Simulation summary

According to GGA-PBEsol, intermetallic Ba3Al2Sn2 (#71) has an energy of formation of -0.55 eV/atom.

At the LDA level, intermetallic Pd9Sn2Pb (#164) shows an energy of formation of -0.46 eV/atom.

According to PBEsol+DMFT, a (100)-oriented surface of iron germanide FeGe2 (#140) (5.8 Å film) has a largest lasting moment of a d shell in the paramagnet of 1.284 μB, a largest instantaneous moment of a d shell of 2.056 μB and a mass enhancement of the quasiparticles of 3.215.

According to GGA-PBEsol, the (110) surface of Mn2Ag2AlS6 (C2/m) (9.7 Å film) has a mean distance to the nearest neighbour of 2.259 Å, a distance between the film's outermost nuclei of 8.988 Å and a shortest distance between two atoms of 2.146 Å.

At the LDA level, a neutral Zn vacancy (5-fold site) in BaPtZn3 (I4mm) (25-atom cell) shows a density of states within about 0.4 eV of the Fermi level of 0.479 states/eV per atom.

At the r²SCAN level, the zirconium iron silicide Zr2Fe3Si (#194) shows a density of states within about 0.4 eV of the Fermi level of 0.440 states/eV per atom, a spin polarisation near the Fermi level of 8.25 % and a largest spin moment on one atom of 2.030 μB.

At the HSE level, a titanium dopant on a hafnium site (site 2 of 2) in intermetallic Hf2Pt3Ni3 (#194) (1 in 12) shows a density of states within about 0.4 eV of the Fermi level of 0.123 states/eV per atom.

According to GGA-PBEsol, a zirconium dopant on a tantalum site in tantalum phosphide TaP (#109) (1 in 18) has a substitution energy of -0.44 eV.

At the r2SCAN+rVV10 level, a neutral copper vacancy in copper chromium selenide Cu2CrSe4 (#121) (35-atom cell) shows a calculated widest gap near the Fermi level of 0.203 eV and a calculated gap between filled and empty levels of 0.000 eV.

At the rev-vdW-DF2 level, neutral antisite palladium on the gallium sublattice (4-fold site) in intermetallic SrPdAuGa2 (#67) (30-atom cell) shows a density of states within about 0.4 eV of the Fermi level of 0.497 states/eV per atom.

At the r²SCAN level, neutral antisite calcium on the germanium sublattice (3-fold site) in calcium zinc germanide CaZnGe (#157) (27-atom cell, from the pure elements) shows a defect formation energy of 4.22 eV.

At the r²SCAN level, a zirconium dopant on a platinum site in half-Heusler TiPtGe (#216) (1 in 8) shows a net spin moment of the cell of 4 μB and a largest spin moment on one atom of 0.670 μB.

At the r²SCAN level, a lithium dopant on a tellurium site in alpha-TeO2 (6.25% Li) shows a net spin moment of the cell of 1 μB and a largest spin moment on one atom of 0.182 μB.

According to GGA-PBEsol, the cadmium mercury sulfide CdHg2S3 (#36) has a lowest optical phonon at the zone centre (negative if imaginary) of 26.97 cm⁻¹.

At the r²SCAN level, GaAlNP (#26) shows a calculated widest gap near the Fermi level of 0.559 eV and a calculated gap between filled and empty levels of 0.559 eV.

At the PET-OMat-S (machine-learned potential) level, the (11-20) surface of RhCoNiAl3 (P3m1) (6.1 Å film) shows a surface energy of 1.65 J/m2.

At the GGA-PBEsol level, CuGaSTe(010) surface (#9) (12.0 Å film) shows an electron affinity of 3.95 eV.

At the r²SCAN level, the hafnium titanium nitride HfTi4N (#2) shows a density of states within about 0.4 eV of the Fermi level of 0.828 states/eV per atom.

At the r²SCAN level, neutral antisite gallium on the arsenic sublattice (site 2 of 4) in InGa4NAs4 (#8) (30-atom cell) shows a mean outward shift of the defect site's first shell of neighbours of -0.030 Å and a largest shift of a host atom of 0.281 Å.

At the LDA level, intermetallic Fe2Pd6Ag (#12) shows a calculated band gap of 0.00 eV.

At the GGA-PBEsol level, intermetallic Zr2Al3(110) surface (#83) (18.7 Å film) shows a density of states within about 0.2 eV of the Fermi level of 0.659 states/eV per atom.

According to r²SCAN, CsRbHg3Sn2S8 (P1) has a shear modulus (Hill average) of 6.56 GPa, a Young's modulus (Hill average) of 17.29 GPa, an energy of mixing from Cs2Hg3Sn2S8 and Rb2Hg3Sn2S8 in the P-1 structure of 0.718 meV/atom, a Poisson's ratio (Hill average) of 0.319, a longitudinal speed of sound in a polycrystal of 2.252 km/s and a transverse speed of sound in a polycrystal of 1.162 km/s.

At the HSE level, Ti2NbRu6Al3 (P-3m1) (remark: doubtful: it includes the strain energy of another functional's geometry) shows an energy of formation of -0.96 eV/atom.

According to optPBE-vdW, the lanthanum yttrium oxide LaYO3 (#74) has a calculated widest gap near the Fermi level of 3.839 eV and a calculated gap between filled and empty levels of 3.839 eV.